Simulation summary

1. ordered Cd0.5Zn1.5SnO4 (space group R-3m, rhombohedral), neutral V_{Sn} defect, 28-atom simulation cell: PBEsol net μ_spin per cell 4 μ_B, largest on-site spin moment 0.702 μ_B
2. Cu2SiSe4 (space group I-42m, tetragonal), (101) facet, 4.7 Å thick film: r²SCAN work function φ 5.84 eV